DFT results

Ti vacancy in amorphous Ti₃₅Al₁₅N₅₀, site-averaged
functional: RPBE on r2SCAN geometries
remark: not checked against measurements; a learned potential made the glass; sites were chosen for an easy hop of the host's atom
energy barrier for a neighboring Ti atom to hop into the vacancy: 0.57 eV

Ti vacancy in amorphous TiN, site-averaged
functional: RPBE on r2SCAN geometries
remark: not checked against measurements; a learned potential made the glass; sites were chosen for an easy hop of the host's atom
energy barrier for a neighboring Ti atom to hop into the vacancy: 1.15 eV